Calculated properties

Y3Si2 [P4/mbm], Al substituting for Si, 25% Al by r2SCAN meta-GGA => density of states within about 0.4 eV of the Fermi level 0.782 states/eV per atom
AlCr4AgS8 [F-43m] by HISS (remark: not the ground state) => calculated widest gap near the Fermi level 2.354 eV, calculated gap between filled and empty levels 2.354 eV, largest spin moment on one atom 3.001 μB
Al2In3BAs6 [Cm] by PET-OMAD-S (machine-learned potential) => energy of formation -0.11 eV per atom
In3Sb2 (10-10) [P-3m1], 8.5 Å thick film by HSE06 hybrid DFT => calculated band gap 0.00 eV
SnPd5 [Cmmm] by DFT (PBEsol) => density of states within about 0.2 eV of the Fermi level 0.692 states/eV per atom, shear modulus (Hill average) 53.16 GPa, Young's modulus (Hill average) 145.7 GPa, Poisson's ratio (Hill average) 0.371, longitudinal speed of sound in a polycrystal 4.684 km/s, transverse speed of sound in a polycrystal 2.123 km/s
CrInO3 (100) [Pnma], 5.4 Å thick film by HSE06 hybrid DFT (remark: not the ground state) => net moment 0.60 μB per atom
Sc5SiSe2S3 [C2/m] by vdW-DF2 => density of states within about 0.4 eV of the Fermi level 0.255 states/eV per atom
Ir5Sc6Mg [C2/m] by r2SCAN meta-GGA => lattice constant a 7.924 Å, lattice constant b 13.85 Å, lattice constant c 4.596 Å
AcOBr (100) [P4/nmm], 6.4 Å thick film by HSE06 hybrid DFT => calculated smallest direct gap 4.329 eV
CuI2Br [P21/m], (010) surface, 11.9 Å film by r2SCAN meta-GGA (remark: doubtful: a missing or small moment may come from starting with too little spin, or none) => work function 6.63 eV
CoRuLaB2 [I-4m2] by BEEF-vdW => density of states within about 0.2 eV of the Fermi level 0.332 states/eV per atom
Zr5GaSn2 [C2/c] by r2SCAN meta-GGA => lattice constant a 12.48 Å, lattice constant b 11.19 Å, lattice constant c 5.522 Å